| Crystal | Space group | System | Functional | Remark | Result |
|---|---|---|---|---|---|
| orthorhombic WIr3O8 | Immm | - | r2SCAN | - | near-Fermi-level density of states (DOS, window half-width ≈ 0.4 eV) 0.417 states/eV per atom |
| tetragonal Ga2Co5Mn | I4/mmm | (100) facet, film thickness 10.0 Å | PBEsol | - | total magnetic moment per atom 1.15 μ_B/atom |
| tetragonal Ir3TaLa2Si4 | P-4m2 | W_Ta defect, 1 out of 4 | r2SCAN+SOC | doubtful: it includes the strain energy of another functional's geometry | substitution energy E_sub 0.92 eV |
| tetragonal ordered Y4Ge2.5Sn0.5 | I-4 | Sn_Ge^{×} defect (site 1 of 2), supercell size: 28 atoms, reference: pure elements | BEEF-vdW | doubtful: it includes the strain energy of another functional's geometry | formation energy 0.51 eV |